formula & symmetry & theory & result \\
\hline
Y$_5$Mo$_2$O$_{12}$ & C2 & Boltzmann equation in r²SCAN+U & proportion of κ$_{lat}$ due to intermode phonon tunnelling at 300 K (Boltzmann transport, r²SCAN+U) 37.13 %; average phonon linewidth-to-frequency ratio at 300 K from the Boltzmann transport equation with r2SCAN+U 7.39 % \\
angelellite (Fe$_4$O$_3$(AsO$_4$)$_2$) & - & Meep, on r²SCAN+U with the gap of HSE06 & WGP extinction ratio at 248 nm 20.5 dB; 248 nm transmittance as a wire-grid polarizer 53 % \\